| crystal | symmetry | case | method | remark | result |
|---|---|---|---|---|---|
| alpha-quartz silica | P3221, No. 154 | H in an interstitial position, charge -1, C1 symmetry, atom: the defect's H, with 1 Si as neighbours | r2SCAN meta-GGA | - | ωE (stiffest axis, all other atoms clamped) 2017 cm^-1; second-highest vibrational wavenumber from the single-atom partial Hessian (all other atoms frozen) 1237 cm^-1; lowest vibrational wavenumber from the single-atom partial Hessian (all other atoms frozen) 1000 cm^-1 |
| the gas-phase reaction InCl2(NHtBu) → InCl2 + NHtBu | - | - | a collision-limit estimate on r2SCAN-D4//PBE0-D3(BJ) | not checked against measurements | log10(k∞,max/s⁻¹) at 200 °C -7.0; log10(k∞,max/s⁻¹) at 300 °C -2.3; log10(k∞,max/s⁻¹) at 400 °C 0.9 |
| SiH3(NMe2) adsorbed on bare monoclinic HfO2(001) | - | coverage 0.95 per nm², reacted: split into SiC2H8N (on Hf and O) and H (on Hf), 1 Si-H bond opened | RPBE-D3//r2SCAN+rVV10 | not checked against measurements; the surface is metastable, as it has a lower form; other products may be lower | energy change on reactive adsorption of the gas-phase molecule (negative if exothermic) -2.22 eV |
| the gas-phase dissociation WBr6⁺ (rearranged) → WBr5 + Br⁺ | - | - | ωB97M-V//ωB97X-D3(BJ) | not checked against measurements; far from the other functionals; includes a large, rough spin-orbit shift | 0 K dissociation energy 4.14 eV |
| aqueous hydrolysis of the silicon–nitrogen bond by H2O in silicon nitride modeled as the Si(OH)3-NHSiH3 cluster | - | pure water, 3 explicit water molecules added, via the associative pathway | DLPNO-CCSD(T)/CBS//B3LYP-D4 plus ωB97M-V/SMD solvation | this method missed its lab check; ωB97M-V's Si-N barriers are far below those from measured etch rates | Gibbs free energy of activation ΔG‡ at 25 °C for the greatest climb from the reactants or any previously reached minimum 98.4 kJ/mol; per-bond log10 TST rate (rate in s⁻¹) in water alone at T = 25 °C -4.4 |
| an isolated pair of neutral Zr atoms | - | lowest electronic state found, spin-unrestricted | scalar-relativistic Hartree-Fock | the basis may hold a barely bound electron too tightly; unlike r2SCAN's | N↑ − N↓ at 0.35 Å separation 2 |
| 4H-silicon carbide | - | H in an interstitial position, 4H polytype, charge 0, spin 1/2, about C3v symmetry, nucleus: Si with 4 C at 1.88 to 1.89 Å, 2.48 Å from the atom with the most spin, mean of 3 alike | DD-PBE0 on HSE06 geometries | this charge is never the stable one | Voronoi spin population of the atom 0.004 electrons |
| 3C-SiC (F-43m) with B on 3.12% of the Si sites (1.5×10²¹ cm⁻³) | - | periodic array of neutral dopants, at the undoped r2SCAN lattice, no spin-orbit coupling | HSE06 on r2SCAN geometries | this method missed its lab check | optical effective mass of the undoped host at the same hole concentration in the rigid-band approximation 0.686 mₑ; rigid-band unscreened plasma energy of the pristine host at equal hole density 1.74 eV |
| pristine W(110) | - | reaction Mo(PhEt)2 → C16H19Mo* + H* (by C-H scission; Mo(PhEt)2 = bis(ethylbenzene)molybdenum) at a full inhibitor layer of bis(dimethylamino)dimethylsilane (bound by SiMe2(NMe2)2 → SiC4H12N* + C2H6N*; 1.3 per nm²), less one molecule per cell,, supercell area of 1.48 nm² | rev-vdW-DF2//r2SCAN+rVV10 | not checked against measurements; a structure isn't fully relaxed | transition-state energy relative to the separated reactants -1.90 eV; transition-state destabilization by the inhibitor (positive if raised), inhibited minus uninhibited surface at their respective best sites 1.35 eV; ΔE_rxn (separated reactants → adsorbed products) -2.92 eV |
| P-4m2 Si3Ge with 7.5×10²⁰ Sb atoms/cm³ occupying 6.25% of the Ge positions | - | ordered alloy, periodic dopants in charge state q = 0, undoped lattice parameters from r2SCAN, w/o SOC | HSE06 on r2SCAN geometries | not checked against measurements | ΔEV on doping (host-core aligned) -0.042 eV; spectral weight PKm(k) of the valence band edge state 100 %; Sb contribution to the valence band maximum 2.8 %; ΔE_CBM (doped minus undoped, host cores aligned) -0.150 eV; spectral weight PKm(k) of the conduction band edge state 95 %; projection of the CBM state onto Sb 6.3 % |
| ZnInGaO4 | R3m | B on Zn's site | HSE06 hybrid DFT | - | nearest-neighbor B-O distance (charge state +1) 1.54 Å; off-center displacement of B (charge state +1) 0.06 Å |
| amorphous Si3N4 with 4.3 NH2 and 4.3 NH per 100 Å² of surface | - | reaction N-H* + Ru(tmm)(CO)3 → N-Ru(CO)3(tmm·H)* (Ru(tmm)(CO)3 = tricarbonyl(trimethylenemethane)ruthenium) at a full inhibitor layer of benzenethiol (bound by PhSH + NH2* → C6H5S* + NH3; 3.4 per nm²), less one molecule per cell,, in-plane cell area 1.16 nm², pressure of the gas 10 Pa | transition-state theory on HSE06-D3(BJ)//r2SCAN+rVV10 | not checked against measurements; its edge-sharing tetrahedra may be unusually reactive; one patch of a glass that a learned potential made; the product can fall back, so it assumes a further step that takes 1 s; the slab has a lower form; with estimated vibrations | log10 of the net turnover frequency in s⁻¹ at 150 °C, neglecting competing reactions -16.3; log10 of the net turnover frequency in s⁻¹ at 250 °C, neglecting competing reactions -15.8; log10 of the net turnover frequency in s⁻¹ at 350 °C, neglecting competing reactions -15.4 |
| gas-phase DEA channel La(SH)2 + e⁻ → La(SH) + SH⁻ | - | - | r2SCAN-D4//ωB97X-D3(BJ) | not checked against measurements | thermochemical threshold at 0 K 1.55 eV |
| CH3N(C)CH2CH2NCH3* → CH3N(C)CH2CH2NCH2* + H* on Al/Ni-terminated NiAl(110) | - | - | harmonic transition-state theory on optB88-vdW//rev-vdW-DF2 | the same calculation in rev-vdW-DF2 missed its lab check on barriers | lg(k_fwd/s⁻¹) at 200 °C 3.8; lg(k_fwd/s⁻¹) at 300 °C 5.4; lg(k_fwd/s⁻¹) at 400 °C 6.5; log10(k_rev/s⁻¹) at 300 °C, per site at unit coverages 6.0 |
| cubic Y2O3 | Ia-3 | F on O's site next to interstitial H, in its lowest form at each charge | HSE06 hybrid DFT | not checked against measurements | relaxation volume ΔV_rel of the 0 charge state 4.0 Å3; minimum dE_f/dε over defect orientations for biaxial tensile strain in the (001) plane, charge state 0 -44 meV/%; upper bound over defect orientations of the formation energy change per unit tensile biaxial strain in the (001) plane, defect charge 0 -30 meV/%; minimum ∂E_form/∂ε over orientations, uniaxial tension along [110] with lateral relaxation, charge state 0 -27 meV/%; dE_f/dε for uniaxial stress ∥ [110] (ε > 0 in tension, q = 0, max. over orientations) -5 meV/% |
| aqueous Si–N cleavage of the Si(NH2)2(OH)-NHSiH3 cluster model of SiN_x with water as the reactant and H2SO4 as the promoter | - | microsolvated by 3 additional H2O, c(preassociated etchant) = 1 mol/L, associative path | ωB97M-V/SMD//B3LYP-D4 | this method missed its lab check | ΔG of adduct intermediate IM4 with respect to the separate reactants at 25 °C -52.2 kJ/mol; free energy of TS5 (Si-N bond breaking) at 25 °C with respect to the separated reactants -40.2 kJ/mol; free energy of the product complex with respect to the isolated reactants at 25 °C -135.0 kJ/mol |
| native oxide of Co metal (wurtzite CoO(0001) model, 5.7 bridging OH groups per nm²) | - | reaction C5H7O2* + H2O → Hacac + OH* at a full inhibitor layer of acetylacetone (enol) (bound by Hacac + OH* → C5H7O2* + H2O; 2.8 per nm²), supercell area of 1.40 nm² | HSE06-D3(BJ)//r2SCAN+rVV10 | r2SCAN+rVV10 missed its lab check on layers' densities and losses; a higher saddle may lie on the way; a lower path may exist; the saddle may be that of another motion | transition-state energy relative to the separated reactants 0.69 eV |
| gaseous Al(SiCl3)Cl2 | - | name: dichloro(trichlorosilyl)aluminium | ωB97M-V//ωB97X-D3(BJ) | not checked against measurements | IP_vert 10.45 eV; adiabatic ionization energy (AIE) including structural rearrangement of the cation 9.15 eV; vertical electron affinity 0.72 eV; adiabatic EA 1.76 eV; E(neutral) − E(anion) at the anion's equilibrium geometry 2.79 eV |
| thermal ALD of PtSi on Si-terminated PtSi(011) (axes b < a < c) from Pt(CH3)2(CO)2, then SiH2I2 | - | doses: 10 Pa for 2 s then 100 Pa for 10 s, with 5 s purges | a mean-field microkinetic model on rev-vdW-DF2 (worse than guessing on published processes) | this model missed its lab check; growth from the precursor alone may be false; the model has no sink for the precursor's carbon, so any that stays limits growth; saturation is unsure, as dense layers rebuild the surface; no growth of PtSi, with solid C favoured; that may be false, as this functional puts deposition too far uphill | net GPC (Pt, 100 °C) 0.00 atoms/nm²; net GPC (Si, 100 °C) 0.00 atoms/nm² |
| Si(100)-(2×1), with one H on each dimer atom | - | B2H6 adsorbed, 1.18 nm² cell | transition-state theory on ωB97M-V//r2SCAN+rVV10 | not checked against measurements | log10 of the first-order rate constant for molecular desorption in s⁻¹ at 150 °C 12.6; log10 of the first-order rate constant for molecular desorption in s⁻¹ at 250 °C 12.9 |
| unimolecular decomposition of CH2FO(g) to HCHO(g) and F(g) | - | parent molecule: fluoromethoxy radical | ωB97M-V//ωB97X-D3(BJ) | not checked against measurements | 0 K bond dissociation energy 1.90 eV |
| zinc blende GaN with Zn on 16.7% of the cation sites and Nb on 8.33% of the cation sites | - | stress-free, one quasi-random Ga36Zn8Nb4N48 cell | HSE06 on r2SCAN+rVV10 geometries | this method missed its lab check | calculated E_gap (counting any defect levels) 1.53 eV |
| H2O adsorbed on the clean C54 TiSi2(001) surface | - | molecular adsorption, coverage 0.64 nm⁻² | r2SCAN+rVV10 | the thin slab distorts; the surface is metastable, as it has a lower form | energy cost of deforming the surface to its adsorbed geometry 0.04 eV; molecular deformation energy on adsorption 0.01 eV; interaction energy of adsorbate and substrate frozen in their adsorbed geometries -1.08 eV; non-local van der Waals contribution to the adsorption energy -0.12 eV; ΔZPVE upon adsorption 0.08 eV; highest normal-mode wavenumber of the adsorbate in the harmonic approximation 3757 cm^-1 |
| scandium trialuminide | Pm-3m, No. 221 | bound O–vacancy pair, with the vacancy on the Sc site,, O coordinated by 3 Al, vacancy formation energy included, O referenced to O2 gas and removed Sc to elemental Sc | RPBE on rescaled r2SCAN geometries | not checked against measurements | energy of solution ΔE_sol (ZPE not included) -0.58 eV; dissolution energy with r2SCAN zero-point correction -0.54 eV |